With Boltzmann equation in r2SCAN, with Ba's mass set to 40, we obtain for MgCaBaP2 (Cmc21, #36) (temperature: 300, mass of: Ba, mass: 40.0) a r2SCAN Boltzmann-transport lattice thermal conductivity κ_lat at 300 K, averaged over x, y and z, with the mass of one element artificially changed of 3.48 W m⁻¹ K⁻¹, a lattice thermal conductivity along the most conductive direction at 300 K (BTE, r2SCAN, atomic mass of one element changed) of 4.60 W m⁻¹ K⁻¹, a smallest principal component of the lattice thermal conductivity tensor at 300 K from the Boltzmann transport equation with r²SCAN and a modified mass for one element of 2.65 W m⁻¹ K⁻¹, a κ_lat anisotropy ratio (max/min) at 300 K from the r2SCAN phonon BTE with mass substitution on a single element of 1.73, a direction-averaged κL at 300 K without isotope scattering (r2SCAN phonon BTE, modified atomic mass for one element) of 3.51 W m⁻¹ K⁻¹ and a mean fractional linewidth ⟨Γ/ω⟩ at T = 300 K from the phonon BTE (r2SCAN, one element assigned a different mass) of 1.39 %.

Calculations on arsenopyrite-type RuSbTe (P21/c, #14) (temperature: 300, mass of: Te, mass: 64.0) with Boltzmann equation in r2SCAN, with Te's mass set to 64 yield a r2SCAN Boltzmann-transport lattice thermal conductivity κ_lat at 300 K, averaged over x, y and z, with the mass of one element artificially changed of 17.10 W m⁻¹ K⁻¹, a lattice thermal conductivity along the most conductive direction at 300 K (BTE, r2SCAN, atomic mass of one element changed) of 18.13 W m⁻¹ K⁻¹, a smallest principal component of the lattice thermal conductivity tensor at 300 K from the Boltzmann transport equation with r²SCAN and a modified mass for one element of 15.73 W m⁻¹ K⁻¹, a κ_lat anisotropy ratio (max/min) at 300 K from the r2SCAN phonon BTE with mass substitution on a single element of 1.15, a direction-averaged κL at 300 K without isotope scattering (r2SCAN phonon BTE, modified atomic mass for one element) of 18.02 W m⁻¹ K⁻¹ and a mean fractional linewidth ⟨Γ/ω⟩ at T = 300 K from the phonon BTE (r2SCAN, one element assigned a different mass) of 0.26 %.

With Boltzmann equation in r2SCAN+rVV10, with Sb's mass set to 209, we obtain for PbSb2Te4 (R-3m, #166) (temperature: 300, mass of: Sb, mass: 209.0) a r2SCAN Boltzmann-transport lattice thermal conductivity κ_lat at 300 K, averaged over x, y and z, with the mass of one element artificially changed of 0.96 W m⁻¹ K⁻¹, a lattice thermal conductivity along the most conductive direction at 300 K (BTE, r2SCAN, atomic mass of one element changed) of 1.18 W m⁻¹ K⁻¹, a direction-averaged κL at 300 K without isotope scattering (r2SCAN phonon BTE, modified atomic mass for one element) of 0.96 W m⁻¹ K⁻¹, a mean fractional linewidth ⟨Γ/ω⟩ at T = 300 K from the phonon BTE (r2SCAN, one element assigned a different mass) of 4.30 %, a coherence fraction κC/(κP + κC) at 300 K from r2SCAN BTE calculations with one element's mass modified of 20.00 % and a four-phonon contribution to the total scattering rate of heat-carrying phonons at 300 K with one element's mass modified (BTE, r2SCAN) of 9.0 %.

With Boltzmann equation in r2SCAN, with Mg's mass set to 112.4, we obtain for Be2MgTe3 (Cc, #9) (temperature: 300, mass of: Mg, mass: 112.4) a r2SCAN Boltzmann-transport lattice thermal conductivity κ_lat at 300 K, averaged over x, y and z, with the mass of one element artificially changed of 8.20 W m⁻¹ K⁻¹, a lattice thermal conductivity along the most conductive direction at 300 K (BTE, r2SCAN, atomic mass of one element changed) of 8.51 W m⁻¹ K⁻¹, a smallest principal component of the lattice thermal conductivity tensor at 300 K from the Boltzmann transport equation with r²SCAN and a modified mass for one element of 7.83 W m⁻¹ K⁻¹, a κ_lat anisotropy ratio (max/min) at 300 K from the r2SCAN phonon BTE with mass substitution on a single element of 1.09, a direction-averaged κL at 300 K without isotope scattering (r2SCAN phonon BTE, modified atomic mass for one element) of 8.62 W m⁻¹ K⁻¹ and a mean fractional linewidth ⟨Γ/ω⟩ at T = 300 K from the phonon BTE (r2SCAN, one element assigned a different mass) of 0.72 %.

Calculations on Zn2MgSe3 (Cc, #9) (temperature: 300, mass of: Mg, mass: 65.4) with Boltzmann equation in r2SCAN+rVV10, with Mg's mass set to 65.4 yield a r2SCAN Boltzmann-transport lattice thermal conductivity κ_lat at 300 K, averaged over x, y and z, with the mass of one element artificially changed of 12.00 W m⁻¹ K⁻¹, a lattice thermal conductivity along the most conductive direction at 300 K (BTE, r2SCAN, atomic mass of one element changed) of 12.69 W m⁻¹ K⁻¹, a smallest principal component of the lattice thermal conductivity tensor at 300 K from the Boltzmann transport equation with r²SCAN and a modified mass for one element of 11.51 W m⁻¹ K⁻¹, a κ_lat anisotropy ratio (max/min) at 300 K from the r2SCAN phonon BTE with mass substitution on a single element of 1.10, a direction-averaged κL at 300 K without isotope scattering (r2SCAN phonon BTE, modified atomic mass for one element) of 12.42 W m⁻¹ K⁻¹ and a mean fractional linewidth ⟨Γ/ω⟩ at T = 300 K from the phonon BTE (r2SCAN, one element assigned a different mass) of 1.05 %.

With Boltzmann equation in r2SCAN+rVV10, with Li's mass set to 63.5, we obtain for Li2CdSnS4 (Pmn21) (temperature: 300, mass of: Li, mass: 63.5) a r2SCAN Boltzmann-transport lattice thermal conductivity κ_lat at 300 K, averaged over x, y and z, with the mass of one element artificially changed of 4.84 W m⁻¹ K⁻¹, a lattice thermal conductivity along the most conductive direction at 300 K (BTE, r2SCAN, atomic mass of one element changed) of 5.87 W m⁻¹ K⁻¹, a smallest principal component of the lattice thermal conductivity tensor at 300 K from the Boltzmann transport equation with r²SCAN and a modified mass for one element of 3.37 W m⁻¹ K⁻¹, a κ_lat anisotropy ratio (max/min) at 300 K from the r2SCAN phonon BTE with mass substitution on a single element of 1.74, a direction-averaged κL at 300 K without isotope scattering (r2SCAN phonon BTE, modified atomic mass for one element) of 4.97 W m⁻¹ K⁻¹ and a mean fractional linewidth ⟨Γ/ω⟩ at T = 300 K from the phonon BTE (r2SCAN, one element assigned a different mass) of 2.24 %.

With Boltzmann equation in r2SCAN, with Ba's mass set to 87.6, we obtain for BaLaCuS3 (Pnma) (temperature: 300, mass of: Ba, mass: 87.6) a r2SCAN Boltzmann-transport lattice thermal conductivity κ_lat at 300 K, averaged over x, y and z, with the mass of one element artificially changed of 2.00 W m⁻¹ K⁻¹, a lattice thermal conductivity along the most conductive direction at 300 K (BTE, r2SCAN, atomic mass of one element changed) of 2.33 W m⁻¹ K⁻¹, a smallest principal component of the lattice thermal conductivity tensor at 300 K from the Boltzmann transport equation with r²SCAN and a modified mass for one element of 1.71 W m⁻¹ K⁻¹, a κ_lat anisotropy ratio (max/min) at 300 K from the r2SCAN phonon BTE with mass substitution on a single element of 1.37, a direction-averaged κL at 300 K without isotope scattering (r2SCAN phonon BTE, modified atomic mass for one element) of 2.01 W m⁻¹ K⁻¹ and a mean fractional linewidth ⟨Γ/ω⟩ at T = 300 K from the phonon BTE (r2SCAN, one element assigned a different mass) of 3.68 %.

Calculations on chalcopyrite CdSiAs2 (temperature: 300, mass of: Cd, mass: 65.4) with Boltzmann equation in r2SCAN, with Cd's mass set to 65.4 yield a r2SCAN Boltzmann-transport lattice thermal conductivity κ_lat at 300 K, averaged over x, y and z, with the mass of one element artificially changed of 10.30 W m⁻¹ K⁻¹, a lattice thermal conductivity along the most conductive direction at 300 K (BTE, r2SCAN, atomic mass of one element changed) of 10.83 W m⁻¹ K⁻¹, a smallest principal component of the lattice thermal conductivity tensor at 300 K from the Boltzmann transport equation with r²SCAN and a modified mass for one element of 9.25 W m⁻¹ K⁻¹, a κ_lat anisotropy ratio (max/min) at 300 K from the r2SCAN phonon BTE with mass substitution on a single element of 1.17, a direction-averaged κL at 300 K without isotope scattering (r2SCAN phonon BTE, modified atomic mass for one element) of 10.43 W m⁻¹ K⁻¹ and a mean fractional linewidth ⟨Γ/ω⟩ at T = 300 K from the phonon BTE (r2SCAN, one element assigned a different mass) of 0.77 %.

Calculations on Ga2MgSiN4 (Pmn21, #31) (temperature: 300, grain: 20, mass of: Ga, mass: 26.0) with Boltzmann equation in r2SCAN, with Ga's mass set to 26 yield a r2SCAN Boltzmann-transport lattice thermal conductivity κ_lat at 300 K, averaged over x, y and z, with the mass of one element artificially changed of 99.76 W m⁻¹ K⁻¹, a lattice thermal conductivity along the most conductive direction at 300 K (BTE, r2SCAN, atomic mass of one element changed) of 104.68 W m⁻¹ K⁻¹, a smallest principal component of the lattice thermal conductivity tensor at 300 K from the Boltzmann transport equation with r²SCAN and a modified mass for one element of 97.05 W m⁻¹ K⁻¹, a κ_lat anisotropy ratio (max/min) at 300 K from the r2SCAN phonon BTE with mass substitution on a single element of 1.08, a direction-averaged κL at 300 K without isotope scattering (r2SCAN phonon BTE, modified atomic mass for one element) of 104.77 W m⁻¹ K⁻¹ and a mean fractional linewidth ⟨Γ/ω⟩ at T = 300 K from the phonon BTE (r2SCAN, one element assigned a different mass) of 0.32 %.

Calculations on AlInN2 (P3m1, #156) (temperature: 300, mass of: In, mass: 69.7) with Boltzmann equation in r2SCAN, with In's mass set to 69.7 yield a r2SCAN Boltzmann-transport lattice thermal conductivity κ_lat at 300 K, averaged over x, y and z, with the mass of one element artificially changed of 94.14 W m⁻¹ K⁻¹, a lattice thermal conductivity along the most conductive direction at 300 K (BTE, r2SCAN, atomic mass of one element changed) of 103.87 W m⁻¹ K⁻¹, a smallest principal component of the lattice thermal conductivity tensor at 300 K from the Boltzmann transport equation with r²SCAN and a modified mass for one element of 74.68 W m⁻¹ K⁻¹, a κ_lat anisotropy ratio (max/min) at 300 K from the r2SCAN phonon BTE with mass substitution on a single element of 1.39, a direction-averaged κL at 300 K without isotope scattering (r2SCAN phonon BTE, modified atomic mass for one element) of 94.63 W m⁻¹ K⁻¹ and a mean fractional linewidth ⟨Γ/ω⟩ at T = 300 K from the phonon BTE (r2SCAN, one element assigned a different mass) of 0.40 %.

Calculations on Sn2GaSb (I-42d, #122) (temperature: 300, mass of: Ga, mass: 114.8) with Boltzmann equation in r2SCAN+rVV10, with Ga's mass set to 114.8 (remark: without scattering by electrons; metallic, and in good metals electrons carry most of the heat; the lattice part leaves out scattering by electrons, so may be too high) yield a r2SCAN Boltzmann-transport lattice thermal conductivity κ_lat at 300 K, averaged over x, y and z, with the mass of one element artificially changed of 12.06 W m⁻¹ K⁻¹, a lattice thermal conductivity along the most conductive direction at 300 K (BTE, r2SCAN, atomic mass of one element changed) of 12.36 W m⁻¹ K⁻¹, a smallest principal component of the lattice thermal conductivity tensor at 300 K from the Boltzmann transport equation with r²SCAN and a modified mass for one element of 11.47 W m⁻¹ K⁻¹, a κ_lat anisotropy ratio (max/min) at 300 K from the r2SCAN phonon BTE with mass substitution on a single element of 1.08, a direction-averaged κL at 300 K without isotope scattering (r2SCAN phonon BTE, modified atomic mass for one element) of 12.34 W m⁻¹ K⁻¹ and a r2SCAN phonon thermal conductivity in the a direction at 300 K from Boltzmann transport theory with one element's mass artificially altered of 12.36 W m⁻¹ K⁻¹.

Calculations on corundum-type Ta2Mg4O9 (temperature: 300, mass of: Mg, mass: 65.4) with Boltzmann equation in r2SCAN, with Mg's mass set to 65.4 yield a r2SCAN Boltzmann-transport lattice thermal conductivity κ_lat at 300 K, averaged over x, y and z, with the mass of one element artificially changed of 7.57 W m⁻¹ K⁻¹, a lattice thermal conductivity along the most conductive direction at 300 K (BTE, r2SCAN, atomic mass of one element changed) of 8.25 W m⁻¹ K⁻¹, a smallest principal component of the lattice thermal conductivity tensor at 300 K from the Boltzmann transport equation with r²SCAN and a modified mass for one element of 7.23 W m⁻¹ K⁻¹, a κ_lat anisotropy ratio (max/min) at 300 K from the r2SCAN phonon BTE with mass substitution on a single element of 1.14, a direction-averaged κL at 300 K without isotope scattering (r2SCAN phonon BTE, modified atomic mass for one element) of 7.69 W m⁻¹ K⁻¹ and a mean fractional linewidth ⟨Γ/ω⟩ at T = 300 K from the phonon BTE (r2SCAN, one element assigned a different mass) of 2.13 %.

With Boltzmann equation in r2SCAN, with Ag's mass set to 63.5, we obtain for AgMg2InS4 (Pmn21) (temperature: 300, mass of: Ag, mass: 63.5) a r2SCAN Boltzmann-transport lattice thermal conductivity κ_lat at 300 K, averaged over x, y and z, with the mass of one element artificially changed of 3.47 W m⁻¹ K⁻¹, a lattice thermal conductivity along the most conductive direction at 300 K (BTE, r2SCAN, atomic mass of one element changed) of 3.82 W m⁻¹ K⁻¹, a smallest principal component of the lattice thermal conductivity tensor at 300 K from the Boltzmann transport equation with r²SCAN and a modified mass for one element of 3.05 W m⁻¹ K⁻¹, a κ_lat anisotropy ratio (max/min) at 300 K from the r2SCAN phonon BTE with mass substitution on a single element of 1.25, a direction-averaged κL at 300 K without isotope scattering (r2SCAN phonon BTE, modified atomic mass for one element) of 3.50 W m⁻¹ K⁻¹ and a mean fractional linewidth ⟨Γ/ω⟩ at T = 300 K from the phonon BTE (r2SCAN, one element assigned a different mass) of 2.09 %.

With Boltzmann equation in r2SCAN, with Mg's mass set to 175, we obtain for HgMgO2 (R-3m, #166) (temperature: 300, mass of: Mg, mass: 175.0) a r2SCAN Boltzmann-transport lattice thermal conductivity κ_lat at 300 K, averaged over x, y and z, with the mass of one element artificially changed of 16.83 W m⁻¹ K⁻¹, a lattice thermal conductivity along the most conductive direction at 300 K (BTE, r2SCAN, atomic mass of one element changed) of 25.60 W m⁻¹ K⁻¹, a smallest principal component of the lattice thermal conductivity tensor at 300 K from the Boltzmann transport equation with r²SCAN and a modified mass for one element of 12.45 W m⁻¹ K⁻¹, a κ_lat anisotropy ratio (max/min) at 300 K from the r2SCAN phonon BTE with mass substitution on a single element of 2.06, a direction-averaged κL at 300 K without isotope scattering (r2SCAN phonon BTE, modified atomic mass for one element) of 18.35 W m⁻¹ K⁻¹ and a mean fractional linewidth ⟨Γ/ω⟩ at T = 300 K from the phonon BTE (r2SCAN, one element assigned a different mass) of 1.88 %.

Calculations on Al4CO4 (Cmc21, #36) (temperature: 300, mass of: Al, mass: 119.0) with Boltzmann equation in r2SCAN, with Al's mass set to 119 yield a r2SCAN Boltzmann-transport lattice thermal conductivity κ_lat at 300 K, averaged over x, y and z, with the mass of one element artificially changed of 32.95 W m⁻¹ K⁻¹, a lattice thermal conductivity along the most conductive direction at 300 K (BTE, r2SCAN, atomic mass of one element changed) of 41.43 W m⁻¹ K⁻¹, a smallest principal component of the lattice thermal conductivity tensor at 300 K from the Boltzmann transport equation with r²SCAN and a modified mass for one element of 25.64 W m⁻¹ K⁻¹, a κ_lat anisotropy ratio (max/min) at 300 K from the r2SCAN phonon BTE with mass substitution on a single element of 1.62, a direction-averaged κL at 300 K without isotope scattering (r2SCAN phonon BTE, modified atomic mass for one element) of 32.97 W m⁻¹ K⁻¹ and a mean fractional linewidth ⟨Γ/ω⟩ at T = 300 K from the phonon BTE (r2SCAN, one element assigned a different mass) of 0.45 %.

With Boltzmann equation in r2SCAN, with Ge's mass set to 28.1, we obtain for ZnNa2GeO4 (Pc, #7) (temperature: 300, mass of: Ge, mass: 28.1) a r2SCAN Boltzmann-transport lattice thermal conductivity κ_lat at 300 K, averaged over x, y and z, with the mass of one element artificially changed of 6.43 W m⁻¹ K⁻¹, a lattice thermal conductivity along the most conductive direction at 300 K (BTE, r2SCAN, atomic mass of one element changed) of 7.72 W m⁻¹ K⁻¹, a smallest principal component of the lattice thermal conductivity tensor at 300 K from the Boltzmann transport equation with r²SCAN and a modified mass for one element of 5.09 W m⁻¹ K⁻¹, a κ_lat anisotropy ratio (max/min) at 300 K from the r2SCAN phonon BTE with mass substitution on a single element of 1.52, a direction-averaged κL at 300 K without isotope scattering (r2SCAN phonon BTE, modified atomic mass for one element) of 6.48 W m⁻¹ K⁻¹ and a mean fractional linewidth ⟨Γ/ω⟩ at T = 300 K from the phonon BTE (r2SCAN, one element assigned a different mass) of 2.40 %.